DFT results

Formula & Symmetry & Case & Functional & Remark & Result \\
\hline
carbon (C) & Fd$\bar{3}$m & $\mathrm{Ge_{C}}$–$\mathrm{V_{C}}$ center, charge -1, spin 1/2, about C2h symmetry, nucleus: C with 4 C at 1.53 to 1.55 Å, 2.44 Å from the atom with the most spin, mean of 4 alike & hybrid DFT (HSE06) & - & A$_{iso}$(¹³C) 7.07 MHz; dipolar ¹³C hyperfine coupling constant T (A∥ = a$_{iso}$ + 2T) 1.82 MHz; Voronoi spin population of the atom 0.012 electrons; N$_{s}$↑ − N$_{s}$↓ in the atom's PAW sphere 0.001 electrons; p-projected spin magnetization within the atom's PAW sphere 0.008 electrons \\
luzonite Ga$_{3}$AlAs$_{4}$ & - & substitutional vanadium on the aluminum site, atomically ordered alloy & DD-RSH-CAM & this method missed its lab check on levels & PL FWHM (300 K, hole capture, initial charge -1) 0.25 eV \\
a-InGaZnO (In:Ga:Zn = 3:2:1) & - & metal atom (of those within 4 Å) whose 1s level changes most at an O vacancy (charge +2) & r2SCAN ΔSCF & not checked against measurements; a learned potential made the glass; without the cell's charged background, about 0.2 eV higher per unit of positive charge; some sites aren't minima in HSE06; some sites include a lasting rearrangement of the glass & mean In 3d core-level binding-energy shift over 18 In sites (relative to the In mean in the defect-free film) 0.44 eV; ΔE$_{B}$(In 3d) relative to the In average in the defect-free film (minimum of 18 In sites) 0.17 eV; In 3d core-level shift (CLS) from the mean In 3d BE of the defect-free film, maximum across the 18 sites that are In 0.77 eV \\
lone Ir adatom on stepped Al(111) at the B step (triangular microfacet) & - & - & RPBE & the same calculation in r2SCAN+rVV10 missed its lab check on barriers; the adatom is metastable, as it's lower once it enters or rearranges the surface; it may sink or react before it hops & activation energy for adatom hopping on the upper terrace 0.257 eV; diffusion barrier for hopping along the lower step edge 0.464 eV \\